{"formula": "tetragonal Ca4Sb2O(001)/cubic cadmium telluride (100) interface", "xc": "r2SCAN+rVV10", "work per unit area to separate the interface into two free surfaces [J m⁻²]": 0.75, "d_min (film–substrate) [Å]": 2.87, "interfacial dipole [eV]": -0.93}
{"formula": "P-4m2 AlGaAs2(100) [zincblende (110)] on F-43m AlP(110)", "xc": "r2SCAN+rVV10", "reversible work per unit area to separate the interface into two free surfaces [J m⁻²]": 2.18, "closest approach of atoms across the junction [Å]": 2.36, "interfacial dipole [eV]": -0.06}
{"formula": "ditungsten carbide (101) (ζ-Fe2N type) covered by lithium(110)", "xc": "r2SCAN+rVV10", "reversible work per unit area to separate the interface into two free surfaces [J m⁻²]": 2.57, "adhesion work (no more than twice the surface energy of the metal) [J m⁻²]": 1.10, "contact angle (CA) [degrees]": 0, "metal–substrate distance [Å]": 1.65}
{"formula": "tetragonal AlGaAs2(112) [zincblende (110)]/tetragonal cadmium silicon arsenide (110) interface, lattice match 3", "xc": "r2SCAN+rVV10", "reversible work per unit area to separate the interface into two free surfaces [J m⁻²]": 1.61, "closest approach of atoms across the junction [Å]": 2.40, "interfacial dipole [eV]": 0.08}
{"formula": "Sc-terminated scandium diboride (11−21) (aluminium diboride type) covered by antimony(0001)", "xc": "r2SCAN+rVV10", "reversible work per unit area to separate the interface into two free surfaces [J m⁻²]": 1.51, "contact angle (CA) [degrees]": 0, "metal–substrate distance [Å]": 1.22}
{"formula": "monoclinic vanadium pentoxide (001)/cubic lithium chloride (100) interface", "xc": "r2SCAN+rVV10", "work per unit area to separate the interface into two free surfaces [J m⁻²]": 0.22, "d_min (film–substrate) [Å]": 2.11, "interfacial dipole [eV]": 0.15}
{"formula": "Au(001) on Pd2Si(0001) (Fe2P structure)", "xc": "r2SCAN+rVV10", "reversible work per unit area to separate the interface into two free surfaces [J m⁻²]": 2.68, "adhesion work (no more than twice the surface energy of the metal) [J m⁻²]": 2.68, "contact angle (CA) [degrees]": 22, "metal–substrate distance [Å]": 1.89}
{"formula": "zirconium silicate (100) (zircon type) covered by platinum(111)", "xc": "r2SCAN+rVV10", "remark": "this method failed a lab check: a work of adhesion's change between two substrates", "reversible work per unit area to separate the interface into two free surfaces [J m⁻²]": 0.91, "adhesion work (no more than twice the surface energy of the metal) [J m⁻²]": 0.91, "contact angle (CA) [degrees]": 125}
{"formula": "Fm-3m K2SiF6(111) on R-3 In6WO12(0001)", "xc": "r2SCAN+rVV10", "work per unit area to separate the interface into two free surfaces [J m⁻²]": 0.31, "d_min (film–substrate) [Å]": 2.71, "interfacial dipole [eV]": -0.81}
{"formula": "cubic strontium titanate (110)/monoclinic dicopper tin trisulfide (010) interface", "xc": "r2SCAN+rVV10", "work per unit area to separate the interface into two free surfaces [J m⁻²]": 1.16, "d_min (film–substrate) [Å]": 2.14, "interfacial dipole [eV]": -0.82}
{"formula": "rhombohedral lanthanum aluminate (0001)/tetragonal magnesium fluoride (101) interface", "xc": "r2SCAN+rVV10", "work per unit area to separate the interface into two free surfaces [J m⁻²]": 1.32, "d_min (film–substrate) [Å]": 1.90, "interfacial dipole [eV]": -0.63}
{"formula": "tetragonal cadmium tin phosphide (110)/tetragonal copper indium diselenide (110) interface", "xc": "r2SCAN+rVV10", "reversible work per unit area to separate the interface into two free surfaces [J m⁻²]": 1.38, "closest approach of atoms across the junction [Å]": 2.22, "interfacial dipole [eV]": -0.05}